Computed values

HSE06 run on Fe5Pt2Pd2Ni (P4mm), (110) slab, 7.5 Å film (remark: doubtful: it includes the strain energy of another functional's geometry) finished: E_surf = 1.8 J/m^2
LDA run on Ag4CuAl3 (P2/m), (110) surface, 7.4 Å film (remark: doubtful: it includes the strain energy of another functional's geometry) finished: E_surf = 1.1 J/m^2
LDA run on L21 TiFe2Ga, (110) slab, 8.1 Å film finished: E_surf = 2.7 J/m^2
EAM (force field) run on TaW5Mo (Fmm2), (100) surface, 7.9 Å film finished: E_surf = 2.8 J/m^2
MEAM (force field) run on MnFe3Co (Cmmm), (100) slab, 7.9 Å film finished: E_surf = 2.2 J/m^2
HSE03 run on Cs2VF4 (I4/mmm), (100) surface, 4.2 Å film (remark: not the ground state; doubtful: it includes the strain energy of another functional's geometry) finished: E_surf = 0.3 J/m^2
MACE-MPA-0 (machine-learned potential) run on Ca2Pt2In (C2/c), (010) slab, 8.5 Å film finished: E_surf = 0.8 J/m^2
HISS run on Mn4Fe2PtNi3 (P4mm), (110) slab, 4.0 Å film (remark: doubtful: it includes the strain energy of another functional's geometry) finished: E_surf = 0.6 J/m^2
r2SCAN run on BaIrSnGe (P4/nmm), (100) surface, 8.4 Å film finished: E_surf = 0.7 J/m^2
MEAM (force field) run on L10 CoNi, (110) slab, 6.9 Å film finished: E_surf = 2.0 J/m^2
r2SCAN run on V5Cr3 (P4/mmm), (110) slab, 4.1 Å film finished: E_surf = 3.0 J/m^2
LDA run on Sn6S2SeTe3 (C2/m), (010) slab, 12.9 Å film (remark: doubtful: it includes the strain energy of another functional's geometry) finished: E_surf = 0.4 J/m^2
PET-OMat-S (machine-learned potential) run on K2PdNiH6 (P-3m1), (11-20) slab, 11.2 Å film finished: E_surf = 0.3 J/m^2
EAM (force field) run on AuCu2 (I41/amd), (001) slab, 11.5 Å film finished: E_surf = 1.3 J/m^2
PET-MAD-S 1.6 (machine-learned potential) run on LiNi2Si (Fm-3m), (110) surface, 5.8 Å film finished: E_surf = 1.4 J/m^2
EAM (force field) run on Zr2Ni2Ag (P4/mbm), (100) surface, 10.5 Å film finished: E_surf = 1.9 J/m^2
r2SCAN run on Rh3Zn2Al (Cmmm), (010) slab, 6.3 Å film finished: E_surf = 2.1 J/m^2
r2SCAN+D3(BJ)-ATM run on RuRh5Al6 (Immm), (001) surface, 6.3 Å film finished: E_surf = 2.5 J/m^2
MACE-MPA-0 (machine-learned potential) run on Rb2Te5 (C2/m), (110) slab, 6.7 Å film finished: E_surf = 0.1 J/m^2
HSE06 run on InAl3As3Sb (P3m1), (11-20) slab, 4.2 Å film finished: E_surf = 0.5 J/m^2
PET-MAD-S 1.6 (machine-learned potential) run on LuCuAl (P-62m), (10-10) slab, 12.1 Å film finished: E_surf = 1.7 J/m^2
SevenNet-l3i5 (machine-learned potential) run on La3Co3Bi (P63/m), (0001) surface, 4.2 Å film finished: E_surf = 0.6 J/m^2
PET-OMAD-S (machine-learned potential) run on Ti2InS (R3m), (11-20) slab, 8.4 Å film finished: E_surf = 1.4 J/m^2
r2SCAN run on HfPd2P2 (P-3m1), (11-20) slab, 3.9 Å film finished: E_surf = 1.1 J/m^2